Simulation summary

When cubic In₂NiSn (space group Fm3̄m) is calculated with DFT-LDA, the lowest ω_opt(Γ) (< 0 if imaginary) is -68.52 cm^-1.